## wurtzite AlN (space group P63mc), Li on Al's site next to S on N's site, charge +1, spin 1, about Cs symmetry, nucleus: S with 3 Al at 2.22 to 2.25 Å and 1 Li at 2.27 Å, part of the defect, 3.03 Å from the atom with the most spin
HSE06 results
remark: the isotropic part lacks core polarization
smallest-magnitude principal value of the ³³S hyperfine tensor: 19.8 MHz
intermediate-magnitude principal value of the ³³S hyperfine tensor: 23.4 MHz
largest-magnitude principal value of the ³³S hyperfine tensor: 35.4 MHz

## non-crystalline In–Ga–Zn oxide with [In]:[Ga]:[Zn] = 3:2:1, In atom (bonded to 6 O; 3.39 Å from the defect) at an O vacancy (charge +2; the missing O was bonded to 1 In and 2 Ga; nearest metals In at 2.3 Å, Ga at 2.3 Å, Ga at 2.4 Å, In at 2.9 Å and In at 3.4 Å)
r²SCAN results
remark: not checked against measurements; a learned potential made the glass; includes a lasting rearrangement of the glass; without the cell's charged background, about 0.2 eV higher per unit of positive charge; with the core hole its sign may differ
initial-state contribution to the In 1s binding energy shift from the average over In atoms in the defect-free film: -0.27 eV
initial-state ΔBE(In 1s) vs. the same atom without the defect: 0.03 eV

## amorphous InGaZnO4 of low density (5.24 g/cm³), In atom (neighbours O at 2.05, 2.12, 2.23 and 2.26 Å; nearest metal Ga at 3.11 Å; 2.0 Å from the defect) with the most spin in its sphere at an O vacancy with one H 3.9 Å away (charge 0; as H on metal; the missing O was bonded to 1 In, 2 Ga and 1 Zn; the metals nearest to the vacant site are In at 2.0 Å, Zn at 2.3 Å, Zn at 2.4 Å, In at 2.6 Å and Zn at 3.5 Å)
LAK on r²SCAN geometries results
remark: a learned potential made the glass; it may ionize in a larger cell; this form is never the stable one in HSE06
s contribution to the local spin moment in the PAW sphere: 0.115 electrons
n_p↑ − n_p↓ within the atomic PAW sphere: 0.067 electrons
n_d↑ − n_d↓ in the atom's PAW sphere: -0.002 electrons

## theta-Al2O3, (Si_Al–Ga_Al) defect complex, charge -1, C1 symmetry
HSE06 at r²SCAN's lattice results
length of the shortest Si–O bond at the defect center: 1.649 Å